First-principles data

Within r2SCAN+rVV10, BiIn2Te4 [P4/nnc] is found to have a theoretical band gap of 1.2 eV.